## aqueous reaction between HF and SiCl2(OH)-Cl that breaks the Si–Cl bond, 3 additional explicit H₂O, etchant at 1 mol L⁻¹, associative reaction path
DLPNO-CCSD(T)/CBS//B3LYP-D4 plus ωB97M-V/SMD solvation results
remark: this method missed its lab check
maximum Gibbs energy rise from the reactants or any minimum to a later transition state at 25 °C: 54.6 kJ/mol
per-bond log10 TST rate (rate in s⁻¹) for 1 M etchant at T = 25 °C: 3.2